Computed values

| Formula | Case | Theory | Remark | Result |
|---|---|---|---|---|
| Hf(NEt2)4 adsorbed on Mo(110), with half a layer of O in threefold hollows (2×1) | undissociated, 0.55 molecules/nm² | r2SCAN+rVV10 | at best metastable, as a reacted form is lower in r2SCAN+rVV10 | net Bader charge on the adsorbate 0.41 e; work function change on adsorption -1.17 eV |
| C adatom on Ru(0001) already carrying 3.9 O atoms/nm² | surface cell area 1.02 nm² | rev-vdW-DF2 | - | net Bader charge on the adsorbate -0.63 e; work function change on adsorption 0.23 eV; highest harmonic wavenumber of the adsorbate 583 cm-1 |
| ReO3Me adsorbed on α-cristobalite SiO2(101) with 4.9 single silanols per nm² | undissociated, 0.61 molecules/nm² | r2SCAN+rVV10 | - | net Bader charge on the adsorbate 0.01 e; vacuum level shift on adsorption 0.12 eV |
| CH$_{2}$C(O)CHC(CH)O adsorbed on the Rh(111) surface precovered with 3.0 × 10^14 I atoms/cm² | surface cell area 1.01 nm² | rev-vdW-DF2 | - | net Bader charge on the adsorbate -0.83 e; work function change on adsorption 0.59 eV; highest harmonic wavenumber of the adsorbate 3088 cm-1 |
| cyclo-CCH$_{2}$CH$_{2}$CHCHCH$_{2}$CH$_{2}$CH adsorbed on Ir(111) | - | rev-vdW-DF2 | - | net Bader charge on the adsorbate -0.25 e; work function change on adsorption (one adsorbate per 1.03 nm²) -1.17 eV; highest harmonic wavenumber of the adsorbate 2981 cm-1 |